Computed values

* tetragonal (P42/nmc) Hf0.25Zr0.75O2 with Si on 3.12% of the cation sites, stress-free, one quasi-random Zr24Hf7SiO64 cell: GGA-PBEsol (remark: the same calculation in r2SCAN+rVV10 missed its lab check) ΔE vs. Pca2_1 -2.9 meV per formula unit
* tetragonal (P42/nmc) Hf0.75Zr0.25O2 with La on 12.5% of the cation sites and compensating vacancies on 3.12% of the O sites, stress-free, one quasi-random Hf21Zr7La4O62 cell: r2SCAN+rVV10 (remark: this method missed its lab check; the tetragonal cell is distorted, and is tetragonal only on average; nearer to cubic than to tetragonal) ΔE vs. Pca2_1 -21.6 meV per formula unit